Simulation summary

Calculations on the Ba2HgO2Cl2(0 0 1) surface in C2/m (against: GaAs) with band alignment in DD-RSH-CAM (as a correction to r2SCAN+rVV10) yield a conduction band discontinuity ΔEc relative to GaAs calculated with DD-RSH-CAM of 2.92 eV, a DD-RSH-CAM barrier height Φh for holes coming from GaAs of 2.26 eV and a DD-RSH-CAM limiting barrier height for carriers from GaAs of 2.26 eV.